With rVV10, we obtain for hexagonal InB3N4 (space group P-6m2, no. 187) a DOS near E_F (about ±0.2 eV) of 0.086 states/eV per atom.
With SCAN, we obtain for rhombohedral HfSiC2 (space group R3m, no. 160) (remark: doubtful) a directional harmonic mean hole mass ⟨1/m_h*⟩⁻¹ of 1.281 m₀.
Calculations on In2Te5 (space group I4/m) with DFT-LDA yield a Debye temperature derived from elastic moduli of 166.5 K.
Calculations on CaCu5-type LaNi5 (-0.5% equibiaxial strain in (0001)) with CHGNet 0.3.0 (machine-learned potential) yield an elastic strain energy of 0.423 meV atom⁻¹ and a ⟨σ_∥⟩ (tension positive) of -0.950 GPa.
Calculations on trigonal Hf4VTa5Si6 (space group P3, no. 143) with GGA-PBEsol yield a volume of 16.3 Å³ per atom.
Calculations on HfSiO4 (space group P21) (-3% biaxial strain in the (001) plane) with r2SCAN meta-GGA yield an elastic strain energy of 2.529 meV atom⁻¹ and a ⟨σ_∥⟩ (tension positive) of -0.706 GPa.
Calculations on GeSi3 (space group P2/m) with GGA-PBEsol (remark: doubtful) yield a conduction-band effective mass of 0.42 m₀.
With DFT-LDA, we obtain for AlVSe4 (space group I-4) (-2.4% biaxial strain in the (001) plane) a calculated lowest direct band-gap energy E_dir of 0.649 eV.
Calculations on trigonal ordered In0.75Ga0.25Se (space group P3m1, no. 156) (-2% equibiaxial strain in (10-10)) with PBE+D3(BJ) (remark: doubtful: the gap is so narrow that the bands may be inverted) yield a conduction-band effective mass of 0.05 m₀.
With r2SCAN meta-GGA, we obtain for monoclinic ordered Ga0.125Al0.875P (space group Pm, no. 6) (-1% [010] uniaxial strain) a static dielectric constant ε_0 of 9.8.
Calculations on hexagonal K6HgTe4 (space group P6_3mc, no. 186) with r2SCAN+D3(BJ) yield a calculated lowest direct band-gap energy E_dir of 1.672 eV.
With vdW-DF2, we obtain for CdCl2-type NiI2 (space group R-3m, no. 166) (remark: not the ground state) a volume of 33.2 Å³ per atom.
Calculations on rhombohedral Y2O3 (space group R-3c, no. 167) with GW (G0W0 from PBE) yield a calculated band gap E_g of 5.92 eV. When Y2O3 (Ia-3) is measured, the band gap is 5.6 eV (approximate).
Calculations on orthorhombic Dy3Ru4Ni3Ga4 (space group Immm, no. 71) with GGA-PBE yield a formation energy per atom of -0.38 eV per atom.
Calculations on orthorhombic PtNiSi2 (space group Pmn2_1, no. 31) (-0.8% equibiaxial strain in (100)) with AM05 yield a DOS near E_F (about ±0.2 eV) of 0.277 states/eV per atom.
Calculations on cubic perovskite SrFeO3 (FM) with GGA-PBE yield a formation energy per atom of -2.00 eV per atom.
With r2SCAN+D3(BJ), we obtain for Sb3B5N8 (space group P3m1) (remark: doubtful) a formation energy per atom of 0.12 eV per atom.
Calculations on rhombohedral RuIr3O8 (space group R-3, no. 148) (-1.6% equibiaxial strain in (0001)) with MACE-MPA-0 (machine-learned potential) yield a volume of 10.0 Å³ per atom.
With EAM (force field), we obtain for cubic Mo3Ag (space group Pm-3m, no. 221) a polycrystalline longitudinal elastic wave velocity v_l of 4.811 km s⁻¹, a v_t (polycrystal) of 2.252 km s⁻¹ and a Debye temperature derived from elastic moduli of 290.6 K.
With GGA-PBEsol, we obtain for orthorhombic Fe5Co2Pd2Mn (space group Amm2, no. 38) a mass per unit volume of 9.294 g/cm3, a mean nearest-neighbour distance of 2.418 Å, a unit-cell parameter a of 2.731 Å, a lattice constant b of 4.125 Å, a length of lattice vector c of 21.09 Å and an average distance from the Mn site to its 12 nearest neighbors of 2.536 Å.
Calculations on monoclinic NaFeV2O7 (space group P2/c, no. 13) with PBE+U yield a highest spin moment of any atom of 4.290 Bohr magnetons.
With HSE06 hybrid DFT, we obtain for rutile TiO2 (space group P42/mnm) (-1% biaxial strain in the (001) plane) a calculated lowest direct band-gap energy E_dir of 3.406 eV. When unstrained TiO2 (rutile, P42/mnm) is measured, the smallest direct gap is 3.2 eV.
With GGA-PBE, we obtain for rhombohedral B6P (space group R-3m, no. 166) (pressure: 6 GPa) a unit-cell parameter a of 5.938 Å, a length of lattice vector c of 11.71 Å, a mass per unit volume of 2.669 g/cm3, a mean nearest-neighbour distance of 1.750 Å, a min. B–1NN distance of 1.718 Å and a maximum first-shell B–neighbour separation r_max of 1.897 Å. In the lab, B6P (R-3m) at ambient pressure shows a density of 2.6 g/cm³ (crystal or theoretical maximum density). In the lab, B6P (rhombohedral, R-3m) at ambient pressure shows a = 5.984, c = 11.85 Å (hexagonal axes).
With GGA-PBEsol, we obtain for orthorhombic ordered PdGe0.5Si0.5 (space group Pmc2_1, no. 26) (strained +1.8% in shear between [001] and [100]) a DOS near E_F (about ±0.2 eV) of 0.283 states/eV per atom, an elastic strain energy of 1.300 meV atom⁻¹ and a τ of 1.519 GPa.